PdAu2Zn6 (Immm) | r2SCAN | ε′(633 nm) -19 | optical dielectric constant (imaginary part, 633 nm) 11
CaGa4Al2 (Cmcm) | r2SCAN | ε′(633 nm) 7.8 | optical dielectric constant (imaginary part, 633 nm) 40
NiPt3 (Pmmm) | r2SCAN | ε′(633 nm) -18 | optical dielectric constant (imaginary part, 633 nm) 26
Ti2NiIr (Fmmm) | r2SCAN | ε′(633 nm) 6.7 | optical dielectric constant (imaginary part, 633 nm) 16